First-principles data

[r2SCAN on HSE06 geometries] wurtzite aluminum nitride [P63mc], complex of H in an interstitial position and a substitutional Ti impurity at the Al site (H_i–Ti_Al), charge +1, spin 1/2, about Cs symmetry, nucleus: Al with 4 N at 1.86 to 1.98 Å and 1 H at 2.08 Å, 3.07 Å from the atom with the most spin (remark: this charge is never the stable one): e²qQ/h of ²⁷Al = 12.2 MHz, site spin magnetisation (Voronoi-cell integration) = 0.004 electrons